Calculated properties

GePS [Pnna, No. 52], calculated at 600 K; r2SCAN+rVV10; κph ∥ a 4.8 W/m-K; lattice contribution to the b-axis thermal conductivity 5.5 W/m-K; lattice part of the thermal conductivity along c 0.64 W/m-K
LaOS [Cmce, No. 64], calculated at 300 K; DFT (r2SCAN); κph 5.8 W/m-K; kL (no isotope scattering) 5.8 W/m-K; κ_lat (grain size 100 nm) 3.9 W/m-K; thermal diffusivity due to phonons 3.1 mm²/s; CV/V 1.86 MJ/(m³ K); heat-capacity-weighted anharmonic linewidth-to-frequency ratio in percent 2.1
CuAs2O6 [C2/m], at 300 K; DFT (r2SCAN); κph 15 W/m-K; kL (no isotope scattering) 16 W/m-K; κ_lat (grain size 100 nm) 9.8 W/m-K; thermal diffusivity due to phonons 5.4 mm²/s; CV/V 2.87 MJ/(m³ K); heat-capacity-weighted anharmonic linewidth-to-frequency ratio in percent 1.1
MnGa2TeSe3 [P1], at 300 K; r2SCAN+rVV10; κph ∥ a 4.8 W/m-K; lattice contribution to the b-axis thermal conductivity 4.9 W/m-K; lattice part of the thermal conductivity along c 6.3 W/m-K
Sm3GaO6 [Cmc21, No. 36], calculated at 600 K; DFT (r2SCAN); κph ∥ a 2.6 W/m-K; lattice contribution to the b-axis thermal conductivity 2.3 W/m-K; lattice part of the thermal conductivity along c 3.2 W/m-K
SrScO(AsO4) [C2/c, No. 15], calculated at 600 K; DFT (r2SCAN); κph 1.7 W/m-K; kL (no isotope scattering) 1.7 W/m-K; κ_lat (grain size 100 nm) 1.6 W/m-K; thermal diffusivity due to phonons 0.61 mm²/s; CV/V 2.77 MJ/(m³ K); heat-capacity-weighted anharmonic linewidth-to-frequency ratio in percent 7.1
Ta5B6 [Cmmm, No. 65], calculated at 600 K; DFT (r2SCAN) (remark: metallic, and in good metals electrons carry most of the heat; the lattice part leaves out scattering by electrons, so may be too high); κph 25 W/m-K; kL (no isotope scattering) 25 W/m-K; κ_lat (grain size 100 nm) 15 W/m-K; thermal diffusivity due to phonons 7.0 mm²/s; CV/V 3.54 MJ/(m³ K); heat-capacity-weighted anharmonic linewidth-to-frequency ratio in percent 1.1
Sc2WO6 [P321, No. 150], calculated at 300 K; DFT (r2SCAN); κph 4.3 W/m-K; kL (no isotope scattering) 4.3 W/m-K; κ_lat (grain size 100 nm) 2.8 W/m-K; thermal diffusivity due to phonons 1.6 mm²/s; CV/V 2.65 MJ/(m³ K); heat-capacity-weighted anharmonic linewidth-to-frequency ratio in percent 2.6
BiZrO4 [P-1, No. 2], calculated at 600 K; DFT (r2SCAN); κph 1.6 W/m-K; kL (no isotope scattering) 1.6 W/m-K; κ_lat (grain size 100 nm) 1.5 W/m-K; thermal diffusivity due to phonons 0.54 mm²/s; CV/V 2.93 MJ/(m³ K); heat-capacity-weighted anharmonic linewidth-to-frequency ratio in percent 7.0
CuZnGaSe3 [Cm, No. 8], calculated at 300 K; DFT (r2SCAN); κph ∥ a 8.0 W/m-K; lattice contribution to the b-axis thermal conductivity 8.7 W/m-K; lattice part of the thermal conductivity along c 7.5 W/m-K
Ba3WO6 [R-3], at 600 K; DFT (r2SCAN); κph ∥ a 1.7 W/m-K; lattice contribution to the b-axis thermal conductivity 1.7 W/m-K; lattice part of the thermal conductivity along c 1.5 W/m-K
ZnS [P3m1, No. 156], calculated at 600 K; DFT (r2SCAN); κph 11 W/m-K; kL (no isotope scattering) 11 W/m-K; κ_lat (grain size 100 nm) 5.6 W/m-K; thermal diffusivity due to phonons 5.1 mm²/s; CV/V 2.06 MJ/(m³ K); heat-capacity-weighted anharmonic linewidth-to-frequency ratio in percent 4.1
Mg2Al2Se3S2 [P-3m1, No. 164], calculated at 300 K; r2SCAN+rVV10; κph ∥ a 12 W/m-K; lattice contribution to the b-axis thermal conductivity 12 W/m-K; lattice part of the thermal conductivity along c 1.2 W/m-K
MnFe4SiB2 [I4/mcm], at 600 K; DFT (r2SCAN) (remark: metallic, and in good metals electrons carry most of the heat; the lattice part leaves out scattering by electrons, so may be too high); κph ∥ a 7.4 W/m-K; lattice contribution to the b-axis thermal conductivity 7.4 W/m-K; lattice part of the thermal conductivity along c 7.5 W/m-K
Na4Al3Si3O12Cl [P-43n, No. 218], calculated at 300 K; DFT (r2SCAN); κph 4.5 W/m-K; kL (no isotope scattering) 4.5 W/m-K; κ_lat (grain size 100 nm) 2.8 W/m-K; thermal diffusivity due to phonons 2.4 mm²/s; CV/V 1.88 MJ/(m³ K); heat-capacity-weighted anharmonic linewidth-to-frequency ratio in percent 2.4; vs expt.: thermal conductivity = 2.51 W/(m K) (sodalite, 298 K)
Sr5P4 [Cmce, No. 64], calculated at 300 K; r2SCAN+rVV10; κph 2.2 W/m-K; kL (no isotope scattering) 2.2 W/m-K; κ_lat (grain size 100 nm) 1.5 W/m-K; thermal diffusivity due to phonons 1.5 mm²/s; CV/V 1.42 MJ/(m³ K); heat-capacity-weighted anharmonic linewidth-to-frequency ratio in percent 2.5